zinc telluride, point defect Hf_Zn
functional: r²SCAN+rVV10 with HSE06 band edges
zero phonon line (electron capture at charge +2): 1.32 eV
relaxation energy (electron capture at charge +2): 0.15 eV
mean phonon energy (electron capture at charge +2): 19 meV
lower bound on the Huang Rhys factor (electron capture at charge +2): 8.0
classical barrier to nonradiative capture (electron capture at charge +2): 2.27 eV
emission width at 300 K (electron capture at charge +2): 0.21 eV

the gas-phase ion-pair formation e⁻ + SiHFBr → SiHBr⁺ + F⁻ + e⁻
functional: B2GP-PLYP-D3(BJ)//ωB97X-D3(BJ)
remark: not checked against measurements
thermochemical threshold energy at 0 K: 10.64 eV

wurtzite ZnO (P63mc), interstitial He, in the lowest form on its migration path
functional: HSE06 hybrid DFT
remark: not checked against measurements
relaxation volume (charge 0): 3.2 Å³

OH-terminated a-SiO2, 4.1 OH/nm², etch step (*O)SiF3 + HCl(g) → *OH + SiClF3(g) (HCl breaking the last Si-O back bond; once the site has reacted with 2 HF), one Si at the site coordinated before the step to F at 1.57, 1.57 and 1.57 Å and O at 1.59 Å, 1.45 nm² simulation cell
functional: transition-state theory on RPBE//r²SCAN+rVV10
remark: r2SCAN+rVV10 missed its lab check on barriers; one patch of a glass that a learned potential made; one site of one small amorphous model; the surface is metastable, as it has a lower form
log10 of the rate of crossing the barrier in s⁻¹ (from the gas at 1 Torr, per free site, 25 °C): -22.3
log10 of the rate of crossing the barrier in s⁻¹ (from the gas at 1 Torr, per free site, 250 °C): -11.9
log10 of the rate of crossing the barrier in s⁻¹ (from the gas at 1 Torr, per free site, 600 °C): -6.3
log10 of the rate constant of crossing the barrier in s⁻¹ (from the adsorbed state, 25 °C): -14.7

bare copper(111), tetrakis(dimethylamido)hafnium adsorbed on a full inhibitor layer of butyl(dimethylamino)dimethylsilane (bound by SiMe2(nBu)(NMe2) → SiC8H20N* + ½ H2; 1.3 per nm²), A = 1.48 nm², P = 10 Pa
functional: transition-state theory on r²SCAN+rVV10
remark: not checked against measurements; with estimated vibrations
log10 of the equilibrium fractional coverage by the intact molecule, ignoring reactions (250 °C): -7.6

second transition state in the aqueous cleavage of the Si-Si bond of SiH2-SiH2 in the ring SiH2(SiH2)3 (a cluster model of amorphous silicon) by OH⁻, 3 further explicit waters, etchant at 1 mol/L, direct path with no adduct; at this point: H transfer
functional: ωB97M-V/SMD//B3LYP-D4
intrinsic atomic orbital charge on the central Si: 0.84 e
intrinsic atomic orbital charge on the leaving Si: -0.10 e

a free-standing (110) film of 3 cation layers cut from non-polar orthorhombic (Pbcn) HfO2, indexed on a 4.9 × 5.7 × 5.2 Å cell, bare
functional: r²SCAN+rVV10
remark: not checked against measurements; the k-mesh can miss a band edge
electron affinity (from the bulk band edge, mean of both faces): 1.71 eV

NiSi(010) (clean surface, Pnma indexing, b = shortest axis), surface Si atom (bonded to 4 Ni and Si, and to Cl of the adsorbate; 0.1 Å above the adsorbate-free surface's top heavy atom) beside reacted SiMeCl3 (split into CH3Cl2Si (on Ni and Si) and Cl (on Si)), θ = 0.89 nm⁻²
functional: RPBE ΔSCF on r²SCAN+rVV10 geometries
remark: its lab check passed, but had no case like this; the thin slab distorts; the surface is metastable, as it has a lower form; other products may be lower
core-level Si 2p3/2 binding energy (from the Fermi level, calibrated to one measured line): 99.92 eV
core-level Si 2p3/2 binding-energy shift (relative to the substrate's own line): 0.25 eV

interstitial H near the interface of Si4O5N2 on Si(001), 0.4 Å into the Si from interface 2, bonded to 1 Si at charge +1, bonded to 1 Si at charge -1
functional: TASK
remark: one site in one model; the same calculation in HSE06 missed its lab check
effective correlation energy U (charge 0): 0.63 eV

wurtzite AlN with Hf on 6.25% of the cation sites and compensating vacancies on 2.08% of the cation sites, (0001) film at -3% biaxial strain, one quasi-random Al44Hf3N48 cell
functional: DFT (PBEsol)
remark: not checked against measurements
longitudinal sound speed along c at open circuit: 9.95 km/s

reaction MoCp(CO)2(NO)(g) + 17/18 O3(g) → Mo(s) + 5/6 CpH(g) + 2 CO2(g) + 5/6 CO(g) + NO(g)
functional: optB88-vdW//rev-vdW-DF2
remark: this method missed its lab check, putting depositions too far uphill
electronic reaction energy: -4.45 eV
reaction free energy with each gas at 1 bar (200 °C): -6.32 eV
reaction free energy with each gas at 1 bar (300 °C): -6.69 eV
reaction free energy with each gas at 1 bar (400 °C): -7.06 eV

gas-phase reaction HfCl3(NEt2) → HfHCl3 + EtN=CHMe
functional: transition-state theory on CCSD(T)//PBE0-D3(BJ)
remark: not checked against measurements; the saddle lies below the separated products
log10 of the high-pressure rate constant in s⁻¹ (200 °C): -6.8
log10 of the high-pressure rate constant in s⁻¹ (300 °C): -3.3
log10 of the high-pressure rate constant in s⁻¹ (400 °C): -0.8

InGaZnO4 (P2/m), interstitial H next to interstitial O, Ga and Zn ordered in rows, charge +1, C1 symmetry, local vibrational mode: the highest of 4, mainly a stretch of O-H
functional: RPBE at r²SCAN's lattice
remark: rough, as the stretch pulls hard on its neighbours
harmonic wavenumber: 3128 cm-1

Al(CH3CH(CH2)CH3)2(Me-amd) adsorbate on the (Al,Co)-terminated CoAl(110) slab, Me-amd: N,N'-dimethylacetamidinate
functional: r²SCAN+rVV10//rev-vdW-DF2
remark: the same calculation in rev-vdW-DF2 missed its lab check; the program warned about an electronic state; the slab's lower magnetic state isn't used
adsorption energy (negative if bound): -2.41 eV
formation energy (against Al(s), CH4(g), NH3(g) and H2(g)): 7.23 eV

amorphous Al2O3 film surface with an areal OH density of 7.2/nm², reaction Mo(CO)6 → Mo(CO)5* + CO at a full inhibitor layer of acetic acid (bound by AcOH + OH* → C2H3O2* + H2O; 5.4 per nm²), 1.11 nm² of surface per supercell
functional: HSE06-D3(BJ)//r²SCAN+rVV10
remark: not checked against measurements; a surface atom is drawn up, over an unknown barrier; one patch of a glass that a learned potential made; the reference layer relaxed to a lower form; the slab has a lower form
reaction energy (from the separated reactants to the adsorbed products): 1.30 eV
reaction energy (from the separated reactants to the separated products): 1.49 eV

Cl substituting for Ti at the coherent interface of C54 TiSi2(001) with O-terminated α-quartz SiO2(0001), substituting on the most compressed Ti site, one solute atom per 0.59 nm², matched at 1:1 surface cells, rotated by 0.1°, SiO2 strained by -2.9% and -3.4%, with a the shortest axis and c the longest
functional: r2SCAN meta-GGA
remark: not checked against measurements; an idealized interface, with no sites tried inside the SiO2; may not be fully relaxed; the solute relaxes over 1 Å off that site
segregation energy from a substitutional site in bulk TiSi2 (negative if bound): -2.33 eV